WPt₄Cu₃(100) surface (#139), film thickness 3.9 Å by EAM (force field) => surface energy γ 2.4 J/m2
RbLi₂Br₂Cl (#44) by HISS+SOC => calculated band gap E_g 6.2 eV
Pd₈PtTe₆ (#1), far configuration by r²SCAN+SOC (remark: doubtful: it includes the strain energy of another functional's geometry) => pairwise interaction energy ΔE_int (positive = repulsive) 0.099 eV
BaMgCu₂ (#166) by r²SCAN => N(E) within ~0.4 eV of E_F 0.513 states/eV per atom
Nb₃Pd(010) surface (#65), film thickness 6.6 Å by GGA-PBEsol => surface energy γ 2.4 J/m2
Bi₂SiO₅ (#36) by evGW@r²SCAN => calculated band gap E_g 4.3 eV
AgAl₇ (#166), neutral interstitial H, 32-atom supercell by TPSS => N(E) within ~0.4 eV of E_F 0.340 states/eV per atom
Li2Ba2SbBi (P-6m2), Ni substituting for Li (next to 3 Bi), 1 in 8 by PBEsol+U => total spin magnetic moment of the cell 1 μB, maximum site-projected spin moment 0.760 μB